{"compound": "Rb3Sm2TbTe6", "space_group": "#12", "method": "r2SCAN+rVV10", "cell volume per atom [Å³ per atom]": 37.6}